{"formula": "organosilicate glass (SiCOH) with CH3/Si = 1/3 (Si30C10O55H30 model)", "case": "one HCl molecule, at one cell's lowest site, centred 2.44 Å from the nearest atom of the undisturbed glass, closest contact H to O 1.92 Å", "xc": "rev-vdW-DF2 on r2SCAN+rVV10 geometries", "remark": "not checked against measurements; the glass is a bond-switching model", "solution energy E_sol (gas-phase reference, negative = bound) [eV]": -0.44}
{"formula": "gaseous In(SiH3)2⁺", "case": "singlet, cation of: bis(silyl)indium", "xc": "ωB97X-D3(BJ)", "zero-point vibrational energy [eV]": 1.348}